With hybrid DFT (HSE06), we obtain for hexagonal LaAl$_3$C$_3$ (lanthanum aluminum carbide) [P6$_3$mc] a theoretical min. direct gap of 0.81 eV and a theoretical band gap with SOC of 0.47 eV. Calculations on monoclinic aluminum niobate with DFT (r2SCAN) yield a net spin moment of 0.00 μB per atom. Calculations on a copper-for-germanium substitution in trigonal Br2 Ge2 I2 Pt1 Te2 [P$\bar{3}$m1] with a hydrogen-like model (on r2SCAN+rVV10's band mass) (remark: a hydrogen-like estimate) yield a Cu acceptor binding energy measured from the VBM of 0.03 eV and an energy separation between the deepest defect level and the nearest band edge of 0.03 eV. Calculations on the (10$\bar{1}$4) face of rhombohedral UZrC$_2$ (uranium zirconium carbide) [R$\bar{3}$m] with RPBE yield a nitrogen adsorption energy calculated with the RPBE functional of -1.29 eV. With DFT (r2SCAN), we obtain for tetragonal Cs1 O2 Sc4 Sn1 Te2 [P4/mmm] an average volume per atom of 24.4 A^3/atom. Calculations on trigonal Co5 O12 Te3 [P3] with r2SCAN+U+rVV10 yield an average volume per atom of 12.7 A^3/atom. Calculations on monoclinic copper metaborate [P2$_1$/c] with DFT (r2SCAN) yield a largest atomic magnetic moment of 0.71 Bohr magnetons, a saturation magnetisation μ_0M_s of 0.00 T and a min(E$_{non}$-FM) − E$_{FM}$ of -6.1 meV per magnetic atom. Calculations on the (120) face of orthorhombic Co1 Fe1 Mo1 Si2 Ta1 [Pmn2$_1$] with PET-MAD, on structures that it relaxed and DFT didn't (remark: on (120), next to Co, Fe, Mo, Si and Ta) yield an activation energy for dissociative chemisorption of N$_2$(g) (ML potential energies and geometries) of 0.11 eV, a MLIP activation barrier E$_a$ for dissociation of adsorbed N$_2$ at MLIP-optimized geometries of 0.99 eV, an energy of the N$_2$ dissociation transition state, optimised and evaluated with a machine-learned interatomic potential of 0.11 eV and a co-adsorption energy of neighbouring N$_2$ fragments from a machine-learning interatomic potential at its own optimised geometries of -1.34 eV. Calculations on rhombohedral Sc$_2$Be$_{17}$ intermetallic [R$\bar{3}$m] with DFT (r2SCAN) yield a net spin moment of 0.00 μB per atom. With HSE06+D3, we obtain for orthorhombic Ca1 Cd3 Cl1 H1 O1 S3 [Pmc2$_1$] a theoretical min. direct gap of 2.38 eV, a theoretical band gap with SOC of 2.37 eV, a calculated density of 4.13 g/cm^3 and a signed distance to the hull of all other phases (positive above) of 59 meV per atom. Calculations on rhombohedral antimony trioxide [R$\bar{3}$c] with DFT (r2SCAN) yield a net spin moment of 0.00 μB per atom. Calculations on rhombohedral C9 F2 K1 Nb2 Sc4 Zr4 [R$\bar{3}$m] with DFT (r2SCAN) yield a formation energy from the elements of -1.22 eV per atom.